{"compound": "SnYbPb₃SrTe₆", "space_group": "P3m1", "method": "r2SCAN+rVV10", "volume [Å³/atom]": 33.9}